Computed values

Q: What does TM give for C6H8B2O4 (P-1)?
A: The electron band mass is 1.63 m₀.

Q: What does LDA give for AgZnGaS3 (Cm) (+2% biaxial strain in the (001) plane)?
A: The electron band mass is 0.12 m₀.